Calculated properties

crystal  space group  system  theory  remark  result
TiPt4S4Se6  P3m1  neutral Pt antisite on the Se site (site 3 of 6), 45-site supercell  HSE06+D3(BJ)  -  density of states within about 0.4 eV of the Fermi level 0.102 states/eV per atom
Ca2ScPd3As4  P-4m2  neutral As vacancy defect (site 2 of 3), 40-site supercell  DFT-PBEsol  -  density of states within about 0.4 eV of the Fermi level 0.353 states/eV per atom
YRe4Si2  P4_2/mnm  -  DFT-HSE06  -  density of states within about 0.4 eV of the Fermi level 0.339 states/eV per atom
MnFe2Si  Fm-3m  Pd substituting for Fe, 1 in 16  DFT-r2SCAN  doubtful  density of states within about 0.4 eV of the Fermi level 0.685 states/eV per atom; spin polarisation near the Fermi level 80.05 %; net spin moment of the cell 26.01 μB; largest spin moment on one atom 2.952 μB
In3SbTe2  C2/m  Se substituting for Te, 1 in 10  DFT-PBEsol  -  density of states within about 0.4 eV of the Fermi level 0.309 states/eV per atom
LaRh2P2  P4/nmm  neutral Rh vacancy defect (5-fold site), 40-site supercell  rev-vdW-DF2  -  density of states within about 0.4 eV of the Fermi level 0.551 states/eV per atom
LaAuSi  P63/mmc  neutral La interstitial, 24-atom cell  optPBE-vdW  -  density of states within about 0.4 eV of the Fermi level 0.507 states/eV per atom
YFeGe2  R-3m  neutral Y vacancy, 32-atom cell  DFT-PBEsol  not the ground state; doubtful  density of states within about 0.4 eV of the Fermi level 0.725 states/eV per atom; spin polarisation near the Fermi level -5.27 %; net spin moment of the cell 1.502 μB; largest spin moment on one atom 1.720 μB
L12 TaCo3  Pm-3m  Cu substituting for Co, 1 in 24  DFT (LDA)  -  density of states within about 0.4 eV of the Fermi level 1.081 states/eV per atom
Mg3Pt2Au  P4/mmm  -  r2SCAN+SOC  -  density of states within about 0.4 eV of the Fermi level 0.249 states/eV per atom
Eu3Cu2Zn2P4  P-3m1  neutral P-on-Cu antisite, 33-atom cell  DFT-PBEsol  -  density of states within about 0.4 eV of the Fermi level 1.590 states/eV per atom; spin polarisation near the Fermi level 89.99 %; net spin moment of the cell 62.38 μB; largest spin moment on one atom 6.721 μB
BaLaO  P4/nmm  neutral O vacancy defect, 24-site supercell  GAM  -  density of states within about 0.4 eV of the Fermi level 1.538 states/eV per atom